First-principles data

OH-terminated m-HfO₂(1̄11) (terminal OH: 2.3 nm⁻², bridging OH: 2.3 nm⁻²), surface Hf atom (bonded to 6 O, and to Br of the adsorbate; 1.5 Å below the adsorbate-free surface's top heavy atom) beside the adsorbed product of the step O-HfBr3* + H2O → O-HfBr2(OH)* + HBr (earlier: HfBr4 binds at O-H and loses Br as HBr), coverage 0.76 per nm² by PBEsol ΔSCF on r2SCAN+rVV10 geometries (remark: its lab check passed, but had no case like this; the product may have lower forms; less sure for a transition metal in a compound) -> Hf 4f7/2 relative binding energy (substrate line set to zero) 0.47 eV